Calculated properties

LDA (VWN) run on ordered Sn0.5Ge0.5O (P4/nmm), under biaxial strain of +0.8% in the (001) plane (remark: doubtful) finished: direction-averaged hole mass m_h (harmonic mean) = 1.052 m0
LDA run on ZrMo2N3 (zirconium molybdenum nitride) (P6322), under biaxial strain of +1.2% in the (11-20) plane finished: average volume per atom = 10.5 A^3/atom